amorphous hafnium oxynitride (HfO$_{0.8}$N$_{0.8}$) / r2SCAN+rVV10 (remark: a learned potential made the glass; this method failed its lab check; its conductivities tend to be low) / k$_{AF}$ (T = 600 K): 0.976 W/mK
amorphous hafnium lanthanum strontium oxynitride (Hf$_{0.59}$La$_{0.32}$Sr$_{0.09}$O$_{1.065}$N$_{0.457}$) / r2SCAN+rVV10 (remark: a learned potential made the glass; this method failed its lab check; its conductivities tend to be low) / k$_{AF}$ (T = 600 K): 0.813 W/mK
amorphous Al$_{0.39}$Zn$_{0.35}$In$_{0.26}$O$_x$ / r2SCAN+rVV10 (remark: a learned potential made the glass; this method failed its lab check; its conductivities tend to be low) / k$_{AF}$ (T = 600 K): 0.974 W/mK
amorphous C53Si31O10H6 at 2.655 g/cm³ / r2SCAN+rVV10 (remark: a learned potential made the glass; this method failed its lab check; its conductivities tend to be low) / k$_{AF}$ (T = 100 K): 0.410 W/mK / k$_{AF}$ (T = 150 K): 0.648 W/mK / k$_{AF}$ (T = 200 K): 0.825 W/mK / k$_{AF}$ (T = 250 K): 0.953 W/mK / k$_{AF}$ (T = 400 K): 1.16 W/mK / k$_{AF}$ (T = 500 K): 1.23 W/mK
amorphous Hf39Al34Si27 oxide / r2SCAN+rVV10 (remark: a learned potential made the glass; this method failed its lab check; its conductivities tend to be low) / k$_{AF}$ (T = 100 K): 0.351 W/mK / k$_{AF}$ (T = 150 K): 0.504 W/mK / k$_{AF}$ (T = 200 K): 0.622 W/mK / k$_{AF}$ (T = 250 K): 0.710 W/mK / k$_{AF}$ (T = 400 K): 0.863 W/mK / k$_{AF}$ (T = 500 K): 0.915 W/mK
amorphous In70Hf30 oxide / r2SCAN+rVV10 (remark: a learned potential made the glass; this method failed its lab check; its conductivities tend to be low) / k$_{AF}$ (T = 600 K): 0.909 W/mK
amorphous Zr$_{0.57}$Hf$_{0.33}$Nb$_{0.1}$O$_x$ / r2SCAN+rVV10 (remark: a learned potential made the glass; this method failed its lab check; its conductivities tend to be low) / k$_{AF}$ (T = 100 K): 0.429 W/mK / k$_{AF}$ (T = 150 K): 0.609 W/mK / k$_{AF}$ (T = 200 K): 0.743 W/mK / k$_{AF}$ (T = 250 K): 0.838 W/mK / k$_{AF}$ (T = 400 K): 0.992 W/mK / k$_{AF}$ (T = 500 K): 1.04 W/mK
amorphous Zr$_{0.42}$Al$_{0.23}$Hf$_{0.18}$Si$_{0.17}$O$_x$ / r2SCAN+rVV10 (remark: a learned potential made the glass; this method failed its lab check; its conductivities tend to be low) / k$_{AF}$ (T = 600 K): 1.09 W/mK
amorphous Te$_{0.63}$Ge$_{0.25}$Sn$_{0.12}$ / r2SCAN+rVV10 (remark: a learned potential made the glass; this method failed its lab check; its conductivities tend to be low) / k$_{AF}$ (T = 600 K): 0.150 W/mK
amorphous Hf42Nb35La18Si5 oxide / r2SCAN+rVV10 (remark: a learned potential made the glass; this method failed its lab check; its conductivities tend to be low) / k$_{AF}$ (T = 100 K): 0.389 W/mK / k$_{AF}$ (T = 150 K): 0.524 W/mK / k$_{AF}$ (T = 200 K): 0.623 W/mK / k$_{AF}$ (T = 250 K): 0.696 W/mK / k$_{AF}$ (T = 400 K): 0.817 W/mK / k$_{AF}$ (T = 500 K): 0.856 W/mK
amorphous silicon calcium oxynitride (Si$_{0.66}$Ca$_{0.34}$O$_{1.492}$N$_{0.112}$) / r2SCAN+rVV10 (remark: a learned potential made the glass; this method failed its lab check; its conductivities tend to be low) / k$_{AF}$ (T = 100 K): 0.438 W/mK / k$_{AF}$ (T = 150 K): 0.595 W/mK / k$_{AF}$ (T = 200 K): 0.700 W/mK / k$_{AF}$ (T = 250 K): 0.773 W/mK / k$_{AF}$ (T = 400 K): 0.899 W/mK / k$_{AF}$ (T = 500 K): 0.945 W/mK
amorphous ZrTiHfO$_x$ (Zr:Ti:Hf = 51:39:10) / r2SCAN+rVV10 (remark: a learned potential made the glass; this method failed its lab check; its conductivities tend to be low) / k$_{AF}$ (T = 100 K): 0.466 W/mK / k$_{AF}$ (T = 150 K): 0.681 W/mK / k$_{AF}$ (T = 200 K): 0.839 W/mK / k$_{AF}$ (T = 250 K): 0.952 W/mK / k$_{AF}$ (T = 400 K): 1.13 W/mK / k$_{AF}$ (T = 500 K): 1.19 W/mK
amorphous Si$_{0.51}$Li$_{0.34}$Ge$_{0.15}$O$_x$ / r2SCAN+rVV10 (remark: a learned potential made the glass; this method failed its lab check; its conductivities tend to be low) / k$_{AF}$ (T = 600 K): 1.06 W/mK
amorphous Si73C27 at 2.223 g/cm³ / r2SCAN+rVV10 (remark: a learned potential made the glass; this method failed its lab check; its conductivities tend to be low) / k$_{AF}$ (T = 100 K): 0.368 W/mK / k$_{AF}$ (T = 150 K): 0.517 W/mK / k$_{AF}$ (T = 200 K): 0.607 W/mK / k$_{AF}$ (T = 250 K): 0.662 W/mK / k$_{AF}$ (T = 400 K): 0.737 W/mK / k$_{AF}$ (T = 500 K): 0.757 W/mK
amorphous silicon zirconium aluminum oxynitride (Si$_{0.56}$Zr$_{0.24}$Al$_{0.2}$O$_{0.76}$N$_{0.76}$) / r2SCAN+rVV10 (remark: a learned potential made the glass; this method failed its lab check; its conductivities tend to be low) / k$_{AF}$ (T = 600 K): 1.25 W/mK
amorphous silicon calcium oxynitride (Si$_{0.62}$Ca$_{0.38}$O$_{1.138}$N$_{0.321}$) / r2SCAN+rVV10 (remark: a learned potential made the glass; this method failed its lab check; its conductivities tend to be low) / k$_{AF}$ (T = 600 K): 1.02 W/mK
amorphous Si93Ba7 oxynitride with 77% N / r2SCAN+rVV10 (remark: a learned potential made the glass; this method failed its lab check; its conductivities tend to be low) / k$_{AF}$ (T = 100 K): 0.407 W/mK / k$_{AF}$ (T = 150 K): 0.660 W/mK / k$_{AF}$ (T = 200 K): 0.857 W/mK / k$_{AF}$ (T = 250 K): 1.01 W/mK / k$_{AF}$ (T = 400 K): 1.27 W/mK / k$_{AF}$ (T = 500 K): 1.37 W/mK
amorphous zinc indium tin oxide (In/(Zn+In+Sn) = 0.18, Sn/(Zn+In+Sn) = 0.18) / r2SCAN+rVV10 (remark: a learned potential made the glass; this method failed its lab check; its conductivities tend to be low) / k$_{AF}$ (T = 100 K): 0.464 W/mK / k$_{AF}$ (T = 150 K): 0.599 W/mK / k$_{AF}$ (T = 200 K): 0.690 W/mK / k$_{AF}$ (T = 250 K): 0.752 W/mK / k$_{AF}$ (T = 400 K): 0.844 W/mK / k$_{AF}$ (T = 500 K): 0.871 W/mK
amorphous Ga$_{0.87}$Sn$_{0.13}$O$_x$ / r2SCAN+rVV10 (remark: a learned potential made the glass; this method failed its lab check; its conductivities tend to be low) / k$_{AF}$ (T = 100 K): 0.483 W/mK / k$_{AF}$ (T = 150 K): 0.651 W/mK / k$_{AF}$ (T = 200 K): 0.764 W/mK / k$_{AF}$ (T = 250 K): 0.842 W/mK / k$_{AF}$ (T = 400 K): 0.965 W/mK / k$_{AF}$ (T = 500 K): 1.00 W/mK
amorphous zinc indium tin oxide (In/(Zn+In+Sn) = 0.39, Sn/(Zn+In+Sn) = 0.11) / r2SCAN+rVV10 (remark: a learned potential made the glass; this method failed its lab check; its conductivities tend to be low) / k$_{AF}$ (T = 600 K): 0.853 W/mK
amorphous Ge$_{0.42}$Se$_{0.3}$S$_{0.28}$ / r2SCAN+rVV10 (remark: a learned potential made the glass; this method failed its lab check; its conductivities tend to be low) / k$_{AF}$ (T = 100 K): 0.172 W/mK / k$_{AF}$ (T = 150 K): 0.188 W/mK / k$_{AF}$ (T = 200 K): 0.195 W/mK / k$_{AF}$ (T = 250 K): 0.199 W/mK / k$_{AF}$ (T = 400 K): 0.203 W/mK / k$_{AF}$ (T = 500 K): 0.205 W/mK
amorphous Si$_{0.62}$Al$_{0.22}$Ca$_{0.16}$O$_x$ / r2SCAN+rVV10 (remark: a learned potential made the glass; this method failed its lab check; its conductivities tend to be low) / k$_{AF}$ (T = 600 K): 1.11 W/mK
amorphous As18Se82 / r2SCAN+rVV10 (remark: a learned potential made the glass; this method failed its lab check; its conductivities tend to be low) / k$_{AF}$ (T = 100 K): 0.129 W/mK / k$_{AF}$ (T = 150 K): 0.136 W/mK / k$_{AF}$ (T = 200 K): 0.139 W/mK / k$_{AF}$ (T = 250 K): 0.140 W/mK / k$_{AF}$ (T = 400 K): 0.142 W/mK / k$_{AF}$ (T = 500 K): 0.142 W/mK
amorphous Si$_{0.63}$Zn$_{0.37}$O$_x$ / r2SCAN+rVV10 (remark: a learned potential made the glass; this method failed its lab check; its conductivities tend to be low) / k$_{AF}$ (T = 600 K): 0.869 W/mK